tetragonal Zn$_{7}$S$_{5}$Se$_{2}$ [I$\bar{4}$m2] was studied in Stillinger-Weber (force field) (remark: without LO-TO splitting), where its maximum zone-center phonon frequency (no LO-TO splitting) equals 464 cm-1.
Th2AsO2I [P4mm] was studied in PBEsol, where its isotropic shear modulus μ (Hill approximation) equals 45.69 GPa, its Young's modulus (Voigt–Reuss–Hill average) equals 101.3 GPa, its elastic stiffness constant C$_{11}$ equals 162.5 GPa, its elastic stiffness constant C$_{12}$ equals 20.20 GPa and its elastic stiffness constant C$_{13}$ equals 19.32 GPa.
orthorhombic GaIn$_{2}$Sb$_{3}$ [Imm2] was studied in PBE, where its isotropic shear modulus μ (Hill approximation) equals 21.75 GPa, its Young's modulus (Voigt–Reuss–Hill average) equals 55.04 GPa, its Poisson's ratio ν$_{H}$ in the Hill approximation equals 0.265, its empirically predicted hardness H$_{V}$ equals 3.285 GPa, its v$_{L}$ (polycrystal) equals 3.560 km/s and its transverse elastic wave velocity in the polycrystal equals 2.012 km/s.
Within SevenNet-l3i5 (machine-learned potential), monoclinic Cd$_{3}$Ni$_{4}$Si$_{3}$ [Pm] is found to have an isotropic shear modulus μ (Hill approximation) of 36.43 GPa and a Young's modulus (Voigt–Reuss–Hill average) of 97.45 GPa.
Within PBE+D3(BJ), orthorhombic Sb$_{2}$SSeI$_{2}$ [Pmn2$_{1}$] (biaxially strained by -3% in the (001) plane) is found to have a length of lattice vector a of 3.960 angstrom, a b lattice parameter of 8.291 angstrom, a lattice parameter c of 10.59 angstrom, a crystallographic density D$_{x}$ of 5.811 g/cm³, an average nearest-neighbor distance ⟨d$_{NN}$⟩ of 2.775 angstrom and a minimum first-shell coordination distance d$_{min}$ of I of 3.130 angstrom.
Within PBE+U, monoclinic NbEuF$_{7}$ [P2$_{1}$/m] is found to have a net spin moment of 0.8 μB per atom.
Within PBEsol, trigonal Ga$_{3}$N$_{2}$P [P3m1] is found to have a cell volume per atom of 14 Å^3/atom.
Within r2SCAN, tetragonal ordered Hf$_{0.5}$Zr$_{0.5}$O$_{2}$ [I$\bar{4}$m2] (+3% [110]/[001] shear strain) is found to have an E$_{strained}$ − E$_{unstrained}$ of 0.951 meV per atom and a σ$_{shear}$ of 0.722 GPa.